Simulation summary

At the r²SCAN on HSE06 geometries level, the lithium–titanium complex (Li$_{Al}$–Ti$_{Al}$) in wurtzite AlN [P6$_3$mc] (charge -2, spin 1/2, about Cs symmetry, nucleus: N with 3 Al at 1.85 to 1.89 Å and 1 Ti at 2.03 Å, 2.03 Å from the atom with the most spin, mean of 2 alike) shows a quadrupole coupling eQVzz/h of ¹⁴N of -0.53 MHz and a net spin on the atom (in its Voronoi cell) of 0.023 electrons. According to r²SCAN on r²SCAN+rVV10 geometries, a C atom (in C9H21O3Ti; bonded to H, O and 2 C; one of 3 alike) of the adsorbed product of the step O-H* + Ti(OiPr)4 → O-Ti(OiPr)3* + iPrOH on hydroxylated (001) surface of monoclinic ZrO$_2$ with 7.5 bridging OH groups per nm² (coverage 0.93 × 10¹⁴ cm⁻²) (remark: the product may have lower forms) has a Bader charge of C (ground state) of 0.56 e, a Bader charge of C (with the core hole, counting its charge) of -0.50 e, an adsorbate's gain of Bader electrons with the core hole (which overstates the charge transfer) of 0.16 and a range of the initial-state C 1s shifts over the like atoms (highest less lowest) of 0.27 eV. At the r²SCAN ΔSCF level, an O atom (neighbours Ga at 1.82 Å (which has 4 O), In at 2.07 Å (5 O), In at 2.19 Å (6 O)) in a-In–Ga–Zn–O with cation ratio In:Ga:Zn = 5:1:3 (defect-free quenched configuration #5) (remark: not checked against measurements; a learned potential made the glass) shows a core-level O 1s binding-energy shift (relative to its element's mean in the defect-free film) of 0.26 eV. At the r²SCAN level, an O atom (bonded to 3 In and 1 Zn; 2.90 Å from the defect) at interstitial H (charge -1; as a hydroxyl; nearest metals Zn at 2.2 Å, In at 2.4 Å, Zn at 2.4 Å, Zn at 2.7 Å and Zn at 3.0 Å) in a-In–Ga–Zn–O with cation ratio In:Ga:Zn = 1:1:2 (remark: such values missed their lab check; a learned potential made the glass; it may ionize in a larger cell; metals trap two of the electrons, and in HSE06 such forms are almost never as stable as charge +1) shows a quadrupole coupling C_Q of ¹⁷O of -2.20 MHz and a field-gradient asymmetry η of 0.34. According to HSE06, an Al atom (bonded to 1 O at 1.81 Å and 3 N at 1.90 to 1.93 Å; bonded to the added O; 1.3 Å into the Al0.25Ga0.75N from the interface at the N face (000-1) of Al0.25Ga0.75N) at an N dangling bond (backed by two Al and one Ga) with O in place of the N (charge 0; 1.0 Å into the Al0.25Ga0.75N from the interface at the N face (000-1) of Al0.25Ga0.75N) in a stack of Al$_{0.25}$Ga$_{0.75}$N capped with SiO$_2$ on its polar surfaces (remark: one small model of the interface) has an intrinsic-atomic-orbital (IAO) charge of Al (ground state) of 1.15 e. At the BEEF-vdW on rev-vdW-DF2 geometries level, an ordered monolayer of the phosphonic acid C6H2F5O3P (R-PO(OH)2 → RPO3H* + H*, R = pentafluorophenyl, H* on a surface anion) on bare m-HfO$_2$(001) surface (areal density 1.9 nm⁻², 1-molecule supercell) (remark: not checked against measurements; the surface may rebuild to a lower form; protons moved, so the layer isn't quite the equation's product; includes a rearrangement of the surface; the reference surface relaxed to a lower form) shows a reaction energy per molecule (from the uncoated surface and the gas, negative if favourable) of -3.69 eV. According to ωB97X-D3(BJ), gaseous Sb(SMe)3⁻ (doublet, anion of: tris(methanethiolato)antimony) has a zero-point energy of 3.167 eV. According to HSE06, the magnesium–oxygen complex (Mg$_{C}$–O$_{C}$) in cubic diamond (C) (charge +1, spin 3/2, about Cs symmetry, nucleus: C with 4 C at 1.52 to 1.55 Å, 4.74 Å from the atom with the most spin, mean of 4 alike) (remark: the ground state is unsure) has an isotropic ¹³C hyperfine coupling a of 8.28 MHz, an axial ¹³C hyperfine coupling b (A∥ = a + 2b) of 1.76 MHz, a net spin on the atom (in its Voronoi cell) of 0.037 electrons, a net s spin on the atom (in its PAW sphere) of 0.004 electrons and a net p spin on the atom (in its PAW sphere) of 0.025 electrons. At the r²SCAN level, an O atom (bonded to 3 In and 1 Ga; 3.20 Å from the defect) at interstitial H (charge +1; as a hydroxyl; nearest metals Ga at 2.4 Å, Ga at 2.5 Å, In at 2.6 Å, In at 2.6 Å and In at 2.7 Å) in a-In-Ga-O (cation ratio In:Ga = 1:1) (remark: not checked against measurements; a learned potential made the glass; without the cell's charged background, about 0.2 eV higher per unit of positive charge; with the core hole its sign may differ) shows an initial-state O 1s binding-energy shift (relative to its element's mean in the defect-free film) of 0.34 eV and an initial-state O 1s binding-energy shift (relative to the same atom without the defect) of 0.03 eV. At the r²SCAN+rVV10 level, one N2 molecule in amorphous GeO2 (at one cell's bottleneck, in a ring of 7 Ge and 7 O atoms, centred 2.2 Å from the nearest atom of the undisturbed glass, closest contact N to O 2.55 Å, at the transition state) (remark: a learned potential made the glass) shows a Bader charge of the molecule of -0.03 e, a bond length in the molecule of 1.114 Å, a largest displacement of an atom of the glass of 0.55 Å and a strain energy of the glass of 0.35 eV. According to rev-vdW-DF2, the surface reaction CH$_3$CH$_2$C_ads → CH$_3$CHC_ads + H_ads on single-crystal Ir(100) (remark: not checked against measurements) has a reaction energy (each species adsorbed separately) of -0.03 eV. According to HSE06 on r²SCAN geometries, an O atom (bonded to 4 In; 3.96 Å from the defect) at interstitial H (charge -1; as a hydroxyl; nearest metals In at 2.6 Å, In at 2.7 Å, In at 2.7 Å, In at 2.7 Å and In at 2.7 Å) in a-In–Ga–Zn–O with cation ratio In:Ga:Zn = 4:1:1 (remark: such values missed their lab check; a learned potential made the glass; the structure isn't a minimum in HSE06; it may ionize in a larger cell; metals trap two of the electrons, and in HSE06 such forms are almost never as stable as charge +1; the sign means little, as η is near 1) has a quadrupole coupling C_Q of ¹⁷O of 3.04 MHz. According to DD-RSH-CAM, a gadolinium dopant on an aluminum site in Al$_7$BN$_8$ [Cm] (ordered compound, not a random alloy, Wyckoff site 4b, 4 × N at d$_{avg}$ = 1.90 Å) has a distance from the Gd atom to its nearest neighbour, N (charge -2) of 2.23 Å and a displacement of the Gd atom from the lattice site (charge -2) of 0.13 Å. According to r²SCAN on HSE06 geometries, the indium–hydrogen complex (In$_{Sn}$–H$_{i}$) in rutile SnO$_2$ (charge +1, spin 1/2, about C1 symmetry, nucleus: Sn with 6 O at 2.04 to 2.09 Å, 4.78 Å from the atom with the most spin) has a net spin on the atom (in its Voronoi cell) of 0.000 electrons. According to HSE06, Li on Ga's site next to Ti on Ga's site in β-Ga2O3 [C2/m] (charge 0, spin 1/2, on the Ga site with 4 O at a mean 1.84 Å and the Ga site with 6 O at a mean 2.00 Å, about C1 symmetry, nucleus: O with 3 Ga at 1.85 to 2.00 Å, 2.51 Å from the atom with the most spin) has an isotropic ¹⁷O hyperfine coupling a of -32.0 MHz, an axial ¹⁷O hyperfine coupling b (A∥ = a + 2b) of -22.1 MHz, a quadrupole coupling eQVzz/h of ¹⁷O of 3.51 MHz, a field-gradient asymmetry η of 0.10, a net spin on the atom (in its Voronoi cell) of 0.125 electrons and a net s spin on the atom (in its PAW sphere) of 0.005 electrons. At the r²SCAN on HSE06 geometries level, La on Hf's site next to interstitial H in HfZrO4 [Pc] (polar orthorhombic phase, Hf and Zr in alternate (001) planes, charge +1, spin 1/2, about C1 symmetry, nucleus: Hf with 7 O at 2.03 to 2.25 Å, 2.09 Å from the atom with the most spin) (remark: a lower, rearranged state exists; the isotropic part lacks core polarization) shows an isotropic ¹⁷⁷Hf hyperfine coupling a of -21.7 MHz and an axial ¹⁷⁷Hf hyperfine coupling b (A∥ = a + 2b) of -0.82 MHz. At the r²SCAN molecular dynamics level, the recoil ejection of Al from the surface of initially bare Al(110), then modified (added O: 2.2 per nm²) (kick along the outward normal to the Al atom, which has 6 Al-Al and 2 Al-O bonds to the surface and lies 1.29 Å below the highest atom, 0.90 nm² cell at 0 K) (remark: this method missed its lab check on differences between elements' cohesive energies; it probably has to squeeze past another atom; from the kinematics of one elastic head-on hit from behind, so not a sputtering threshold) shows a minimum He ion energy to give the threshold recoil of 18.4 eV, a minimum Ne ion energy to give the threshold recoil of 8.46 eV, a minimum Ar ion energy to give the threshold recoil of 8.61 eV, a minimum Kr ion energy to give the threshold recoil of 11.2 eV, a minimum Xe ion energy to give the threshold recoil of 14.6 eV and a minimum electron energy to give the threshold recoil of 93.4 keV. At the r²SCAN level, an In atom (bonded to 6 O at 2.14 to 2.31 Å) (the lower in coupling of 2 such) in a-In–Ga–Zn–O with cation ratio In:Ga:Zn = 10:1:1 (defect-free quenched configuration #7) (remark: such values missed their lab check, which had only other elements; a learned potential made the glass) shows a quadrupole coupling C_Q of ¹¹⁵In of 169 MHz and a field-gradient asymmetry η of 0.82. At the r²SCAN+rVV10 level, W(CO)$_6$ adsorbed on the clean Pt(111) surface (adsorbed without dissociation, 0.94/nm²) (remark: the program warned about an electronic state; at best metastable, as a reacted form is lower in r2SCAN+rVV10) shows a shortest bond from adsorbate C to surface Pt of 1.95 Å, a largest change in W-C bond length on adsorption of 0.230 Å and a largest change in C-O bond length on adsorption of 0.025 Å. At the HSE06 level, O-site F in amorphous Ga-Zn mixed oxide ([Ga]:[Zn] = 1:5) (O site, original bond lengths 1.80 Å (Ga), 1.89 Å (Zn), 1.98 Å (Zn)) (remark: a learned potential made the glass; not checked against measurements; one site in one model) shows a Fermi level, counted upwards from the conduction band minimum, at which the ion takes two electrons and parts into a neutral O vacancy and a distant ion (charge +1) of 0.35 eV. According to DD-r²SCAN, a scandium dopant on a silicon site in 3C-SiC (net magnetization 0 μB (q = +1), 1 μB (q = 0)) (remark: the spin is unsure; may be a broken-symmetry spin state; from an extrapolated curve; such values missed their lab check) has a relaxation energy (charge +1, from the geometry of charge 0) of 0.44 eV and a Huang Rhys factor (charge +1, from the geometry of charge 0) of 8.4. At the HSE06 on r²SCAN+rVV10 geometries level, Sc-doped, O-deficient tetragonal Hf$_{0.25}$Zr$_{0.75}$O$_2$ (P42/nmc) with Sc on 6.25% of cation sites and compensating vacancies on 1.56% of O sites (relaxed lattice parameters and positions (zero stress), one Zr$_{23}$Hf$_7$Sc$_2$O$_{63}$ SQS, no configurational averaging) (remark: not checked against measurements) shows a computed band gap (counting any defect levels) of 5.66 eV. At the HSE06 on r²SCAN geometries level, an O atom (bonded to 2 Ga and 1 Zn; 3.43 Å from the defect) at interstitial H (charge -1; as a hydroxyl; nearest metals Ga at 2.2 Å, Zn at 2.5 Å, Ga at 2.5 Å, Ga at 2.7 Å and Ga at 3.1 Å) in a-Ga-Zn-O (cation ratio Ga:Zn = 5:1) (remark: such values missed their lab check; a learned potential made the glass; metals trap two of the electrons; includes a lasting rearrangement of the glass) shows a quadrupole coupling C_Q of ¹⁷O of 5.60 MHz. According to r²SCAN-D4//ωB97X-D3(BJ), the gas-phase dissociative electron attachment e⁻ + MgCp(NEt2) → MgCp + NEt2⁻ (remark: not checked against measurements) has a thermochemical threshold energy at 0 K of 2.17 eV. At the r²SCAN level, diffusion of the pair of substitutional S and a vacancy on Sc sites along the Σ5 (310)[001] symmetric tilt grain boundary in L12 Al3Sc (remark: not checked against measurements; a path might leave an antisite behind; may depend on the cell's width; a lower path may exist) shows a migration barrier in the easiest direction minus the bulk's of -0.91 eV and a migration barrier in the easiest direction minus the bulk's, plus the segregation energy of -2.71 eV. At the LC-ωPBE-D3(BJ)/SMD//B3LYP-D4 level, the breaking of the Si-O bond of Si(NH$_2$)(OH)$_2$-OSiH$_3$ by HF together with HCl in water (silicon oxynitride cluster model) (associative mechanism, 3 additional explicit waters, preformed etchant complex at 1 mol/L) (remark: this method missed its lab check; the change with temperature is unreliable; probably overstates the barrier, as another protonated group would leave first) shows a log10 of the Eyring rate per bond in s⁻¹ (80 °C, 1 mol/L of preassociated etchant) of 6.7. According to rev-vdW-DF2, an ordered monolayer of the carboxylic acid C19H38O2 (R-COOH → RCOO* + ½ H2, R = octadecyl) on bare θ-TaN(0001), ending in Ta (areal density 3.84 nm⁻², 2-molecule supercell) (remark: not checked against measurements) has a work function of the uncoated surface of 5.26 eV. According to LAK on r²SCAN geometries, an In atom (neighbours O at 1.99, 2.06, 2.09, 2.22 and 2.52 Å; nearest metal Ga at 2.99 Å; 2.46 Å from the defect) at an O vacancy (charge +2; the missing O was bonded to 4 In; nearest metals In at 2.3 Å, In at 2.4 Å, In at 2.5 Å, In at 2.8 Å and In at 3.0 Å) in a-In-Ga-O (cation ratio In:Ga = 2:1) (remark: such values missed their lab check, which had only other elements; a learned potential made the glass) has a quadrupole coupling C_Q of ¹¹⁵In of -351 MHz and a field-gradient asymmetry η of 0.49. At the RPBE level, a lone Pd adatom at a square-microfaceted A step on Re(0001) (remark: the same calculation in r2SCAN+rVV10 missed its lab check on metal adatoms) shows an adsorption energy at the step's foot, from the free atom (negative if bound) of -4.260 eV. According to r²SCAN, vacancy-mediated cadmium diffusion in NiAl [Pm-3m] (occupying the Al lattice site, associated with a missing Al atom) (remark: not checked against measurements; an upper bound; activation energies built on it missed their lab check) has a migration barrier (in all three dimensions) of 2.24 eV and a top of the highest hop in which the guest moves (above the lowest guest-vacancy pair) of 1.82 eV. According to one-shot HSE06 on r²SCAN+rVV10 orbitals and geometries, a Pca2_1 Hf$_{0.5}$Zr$_{0.5}$O$_2$ (010) slab in vacuum (6 cation layers) (polar axis c, Hf and Zr in alternate planes, 2×1 cell, bare, doped with 1 Ti for Hf per 53 Å² cell, dopants in the middle layers) (remark: not checked against measurements) has a solution energy (taking up rutile TiO2 and giving off monoclinic HfO2) of 0.132 eV per Ti. At the HSE06 on r²SCAN geometries level, a Ga atom (bonded to 4 O; 3.55 Å from the defect) at an O vacancy with one H 3.9 Å away (charge -1; as H on metal; the missing O was bonded to 3 Ga; the metals nearest to the vacant site are Ga at 1.3 Å, Ga at 1.5 Å, Zn at 1.8 Å, Zn at 3.2 Å and Zn at 3.3 Å) in a-Ga-Zn-O (cation ratio Ga:Zn = 1:1) (remark: such values missed their lab check; a learned potential made the glass; metals trap two of the electrons) shows a quadrupole coupling C_Q of ⁷¹Ga of 16.9 MHz.